Calculated properties

DFT (r2SCAN) run on Mg2CdGa (space group I4/mcm) finished: computed band gap = 0.00 eV
DFT (r2SCAN) run on Y5Pd2Bi (space group I4/mcm) finished: computed band gap = 0.00 eV
hybrid DFT (HSE06) run on POF3 (space group P-3m1) finished: computed band gap = 8.01 eV
DFT (r2SCAN) run on NbGeAs (space group P4/nmm) finished: computed band gap = 0.00 eV
hybrid DFT (HSE06) run on MgAgAs-type LuPtSb finished: computed band gap = 0.42 eV
hybrid DFT (HSE06) run on InCrS3 (space group R3c) finished: computed band gap = 1.62 eV
DFT (r2SCAN) run on Be2VN3 (space group P1) finished: computed band gap = 2.21 eV
DFT (r2SCAN) run on Te8S (space group C2) finished: computed band gap = 0.34 eV
hybrid DFT (HSE06) run on RuIrSi (space group Pnma) finished: computed band gap = 0.00 eV
hybrid DFT (HSE06) run on CdAs2Cl2 (space group R-3m) finished: computed band gap = 1.84 eV
hybrid DFT (HSE06) run on (NO2)B2F7 (space group C2/c) finished: computed band gap = 6.18 eV
hybrid DFT (HSE06) run on Cs4HgGa12Sb6P4 (space group I-42m) finished: computed band gap = 1.23 eV
DFT (r2SCAN) run on Co2Al9 (space group P2_1/c) finished: computed band gap = 0.00 eV
PBE0 run on rutile HfO2 (space group P42/mnm) finished: computed band gap = 6.42 eV; vs experiment: HfO2 (phase not stated): band gap 5.6 eV (approximate, gate dielectric)
hybrid DFT (HSE06) run on CoFeO2(OH)2 (space group C2/m) finished: computed band gap = 2.68 eV
r2SCAN+rVV10 run on NaAgIn2Se4 (space group R-3m) finished: computed band gap = 0.40 eV
DFT (r2SCAN) run on HfTiNb2 (space group F-43m) finished: computed band gap = 0.00 eV
r2SCAN+U run on Th2S3-type Ti2O3 (space group Pnma) finished: computed band gap = 0.50 eV; vs experiment: Ti2O3 (α, R-3c): band gap 0.1 eV (approximate value)
DFT (r2SCAN) run on ThRu2P2 (space group Pnma) finished: computed band gap = 0.28 eV
hybrid DFT (HSE06) run on CdGa2GeAs4 (space group I-4) finished: computed band gap = 0.49 eV
hybrid DFT (HSE06) run on Cu2Pt4SiB2S10 (space group P222_1) finished: computed band gap = 1.72 eV
hybrid DFT (HSE06) run on Ba3SrGa4Al2O12Te (space group Cm) finished: computed band gap = 3.17 eV
DFT (r2SCAN) run on Hf3GeO8 (space group P-43m) finished: computed band gap = 4.90 eV
hybrid DFT (HSE06) run on BeAl2Se4 (space group I-42m) finished: computed band gap = 3.36 eV
DFT (r2SCAN) run on BeMnO3 (space group R-3c) finished: computed band gap = 1.32 eV
hybrid DFT (HSE06) run on Li2C2 (space group Immm) finished: computed band gap = 4.68 eV
TASK run on PtSnS4 (space group P-3m1) finished: computed band gap = 1.42 eV
hybrid DFT (HSE06) run on GaAl2As3 (space group Cc) finished: computed band gap = 2.09 eV
GW (G0W0 from r2SCAN) run on MgS (space group F-43m), start: r²SCAN finished: computed band gap = 5.55 eV
r2SCAN+rVV10 run on BiScS2 (space group C2/c) finished: computed band gap = 0.00 eV
hybrid DFT (HSE06) run on Ga9Sb13 (space group Amm2) finished: computed band gap = 0.76 eV
hybrid DFT (HSE06) run on Mg2Hf2Te4IBr3 (space group P3m1) (remark: without spin-orbit coupling) finished: computed band gap = 0.09 eV